Calculated properties

| Formula | Functional | Remark | Thermochemical threshold energy at 0 K [eV] |
|---|---|---|---|
| gas-phase dissociative ionization e⁻ + SnMe3(SiCl3) → SnMe3⁺ + SiCl3 + 2 e⁻ | r2SCAN-D4//ωB97X-D3(BJ) | not checked against measurements | 9.17 |
| electron-induced dipolar dissociation of gaseous CoOF into O⁻ and CoF⁺ | B2GP-PLYP-D3(BJ)//ωB97X-D3(BJ) | not checked against measurements | 11.87 |